First-principles data

At the r2SCAN level, a Ga atom (bonded to 5 O; 3.77 Å from the defect) at interstitial H (charge -1; as H on metal; nearest metals Ga at 1.6 Å, Ga at 2.8 Å, Ga at 2.9 Å, Ga at 3.0 Å and Ga at 3.2 Å) in amorphous Ga2O3 (remark: not checked against measurements; a learned potential made the glass; usually not the lowest form at this charge; without the cell's charged background, about 0.2 eV higher per unit of positive charge; with the core hole its sign may differ) shows an initial-state Ga 1s binding-energy shift (relative to its element's mean in the defect-free film) of 0.05 eV and an initial-state Ga 1s binding-energy shift (relative to the same atom without the defect) of -0.14 eV.
At the PBE0-D3(BJ)//ωB97X-D3(BJ) level, the gas-phase dissociative electron attachment e⁻ + MgMeCl → MgMe + Cl⁻ (remark: not checked against measurements) shows a thermochemical threshold energy at 0 K of 1.24 eV.
According to HSE06, a Ga vacancy neighboring an O-on-As substitution in ZB GaAs (charge 0, spin 1, about Cs symmetry, nucleus: As with 3 Ga at 2.44 to 2.47 Å, 3.61 Å from the atom with the most spin) has a quadrupole coupling eQVzz/h of ⁷⁵As of 77.5 MHz, a field-gradient asymmetry η of 0.28, a net spin on the atom (in its Voronoi cell) of 0.373 electrons, a net s spin on the atom (in its PAW sphere) of 0.026 electrons and a net p spin on the atom (in its PAW sphere) of 0.185 electrons.
According to PBEsol, yttrium-doped wurtzite GaN (33.3% of cation sites) ((0001) film at -1% biaxial strain, one quasi-random Ga32Y16N48 cell) (remark: the same calculation in r2SCAN+rVV10 missed its lab check) has an optical permittivity perpendicular to c of 6.54 and an optical permittivity along c of 6.63.
At the rev-vdW-DF2//r2SCAN+rVV10 level, the reaction O-InMe2* + O3 → O-InMe(OOOMe)* (oxidant's insertion; following O-H* + InMe3 → O-InMe2* + CH4; the grafted In is bonded to one O and one OH of the surface) on α-cristobalite SiO2(101) surface with a single-silanol density of 4.9 nm⁻² (1.63 nm² cell) (remark: not checked against measurements; one determinant describes ozone poorly; the surface has already gained unpaired spins) shows an activation barrier (from the adsorbed state) of 0.00 eV.
At the r2SCAN level, an O atom (bonded to 1 Ga and 2 Zn; 1.81 Å from the defect) at interstitial H (charge +1; as a hydroxyl; nearest metals Zn at 2.3 Å, Zn at 2.6 Å, Zn at 2.6 Å, Zn at 2.7 Å and Ga at 2.8 Å) in InGaZnO4 with an amorphous structure (remark: not checked against measurements; a learned potential made the glass; without the cell's charged background, about 0.2 eV higher per unit of positive charge; with the core hole its sign may differ) shows an initial-state O 1s binding-energy shift (relative to its element's mean in the defect-free film) of 0.24 eV and an initial-state O 1s binding-energy shift (relative to the same atom without the defect) of 0.27 eV.
At the r2SCAN level, a Sn-on-Si substitution in sinoite (Si2ON2) shows a distance from the Sn atom to its nearest neighbour, N (charge -2) of 2.07 Å and a displacement of the Sn atom from the lattice site (charge -2) of 0.60 Å.
At the r2SCAN level, an O atom (bonded to 2 Ga and 1 Zn; 1.99 Å from the defect) at interstitial H (charge -1; as a hydroxyl; nearest metals Ga at 2.4 Å, Zn at 2.5 Å, Ga at 2.8 Å, Ga at 2.9 Å and In at 3.0 Å) in amorphous In-Ga-Zn oxide (In:Ga:Zn = 4:2:3) (remark: such values missed their lab check; a learned potential made the glass; it may ionize in a larger cell; metals trap two of the electrons, and in HSE06 such forms are almost never as stable as charge +1; includes a lasting rearrangement of the glass; the sign means little, as η is near 1) shows a quadrupole coupling C_Q of ¹⁷O of -3.24 MHz and a field-gradient asymmetry η of 0.92.